Simulation summary

With r2SCAN+rVV10, we obtain for Pt3 S4 Se4 Ta2 (No. 55) a K_0 of 47 GPa. Calculations on the (110) surface of Mg1 N5 Sc2 Zr2 (No. 139) with PBEsol yield a work function Φ of 2.73 eV. Calculations on K2SbOF5 (C2/m) with r2SCAN+rVV10 yield a magnetization M of 0.00 μ_B/atom. With r²SCAN, we obtain for Br8 Cl4 Si1 Zr6 (No. 2) a shear modulus of 16 GPa and a Young's modulus of 40 GPa. With DD-r2SCANH with spin-orbit coupling, we obtain for In1 Nb1 O3 (No. 148) a computed E_gap of 1.36 eV. With LDA, we obtain for N14 O6 Si17 (No. 4) (compare: mixture) a V_0 (LDA) of 12.38 A^3/atom and a formation energy in the local density approximation of -1.700 eV per atom. With r²SCAN, we obtain for Ca1 O5 W1 Zn1 (No. 15) a cell volume per atom of 15.8 A^3/atom. With r2SCAN+rVV10, we obtain for Sn4Se3S5 (Cm) a cell volume per atom of 24.4 A^3/atom.